Simulation summary

formula & case & theory & remark & result \\
\hline
amorphous Ga$_2$O$_3$ & O atom (bonded to 3 Ga; 2.59 Å from the defect) (the higher in coupling of 2 such) at an O vacancy holding one H (charge -1; as H on metal; the missing O was bonded to 3 Ga; nearest metals Ga at 1.9 Å, Ga at 2.0 Å, Ga at 2.2 Å, Ga at 3.0 Å and Ga at 3.2 Å) & r2SCAN & such values missed their lab check; a learned potential made the glass; metals trap two of the electrons & ¹⁷O C_Q 5.53 MHz; electric-field-gradient (EFG) asymmetry η 0.61 \\
amorphous In-Ga oxide (In:Ga = 2:1) & O atom (bonded to 3 In and 1 Ga at 2.08 to 2.22 Å), defect-free, quenched sample 6 & HSE06 on r²SCAN geometries & such values missed their lab check; a learned potential made the glass & ¹⁷O C_Q 1.39 MHz \\
amorphous Ga-Zn mixed oxide with a molar Ga-to-Zn ratio of 1:5 & O atom (bonded to 1 Ga and 2 Zn; 2.75 Å from the defect) at an O vacancy (charge +2; the missing O was bonded to 4 Zn; nearest metals Zn at 2.3 Å, Zn at 2.4 Å, Zn at 2.6 Å, Zn at 3.3 Å and Zn at 3.4 Å) & LAK on r²SCAN geometries & such values missed their lab check; a learned potential made the glass & ¹⁷O C_Q 3.69 MHz \\
amorphous In-Ga mixed oxide with a molar In-to-Ga ratio of 1:2 & O atom (bonded to 1 In and 2 Ga; 2.82 Å from the defect) at interstitial H (charge +1; as a hydroxyl; nearest metals Ga at 2.4 Å, In at 2.8 Å, Ga at 2.8 Å, In at 3.0 Å and Ga at 3.1 Å) & LAK on r²SCAN geometries & such values missed their lab check; a learned potential made the glass & ¹⁷O C_Q 5.00 MHz \\
amorphous In-Zn mixed oxide with a molar In-to-Zn ratio of 1:3 & O atom (bonded to 1 In and 3 Zn; 3.95 Å from the defect) at interstitial H (charge -1; as a hydroxyl; nearest metals Zn at 2.3 Å, Zn at 2.5 Å, Zn at 2.7 Å, In at 2.7 Å and In at 2.7 Å) & r2SCAN & such values missed their lab check; a learned potential made the glass; it may ionize in a larger cell; metals trap two of the electrons, and in HSE06 such forms are almost never as stable as charge +1 & ¹⁷O C_Q 2.29 MHz; electric-field-gradient (EFG) asymmetry η 0.43 \\
amorphous In-Ga mixed oxide with a molar In-to-Ga ratio of 1:1 & O atom (bonded to 2 In and 2 Ga at 1.91 to 2.20 Å), no defects, quench #6 & r2SCAN & such values missed their lab check; a learned potential made the glass & ¹⁷O C_Q 2.37 MHz; electric-field-gradient (EFG) asymmetry η 0.89 \\
amorphous In-Ga mixed oxide with a molar In-to-Ga ratio of 1:5 & O atom (bonded to 2 In and 1 Ga at 1.85 to 2.27 Å), no defects, quench #3 & r2SCAN & such values missed their lab check; a learned potential made the glass & ¹⁷O C_Q 4.83 MHz; electric-field-gradient (EFG) asymmetry η 0.89 \\
amorphous Ga-Zn mixed oxide with a molar Ga-to-Zn ratio of 2:1 & O atom (bonded to 3 Ga at 1.83 to 1.95 Å), no defects, quench #6 & r2SCAN & such values missed their lab check; a learned potential made the glass & ¹⁷O C_Q 5.83 MHz; electric-field-gradient (EFG) asymmetry η 0.07 \\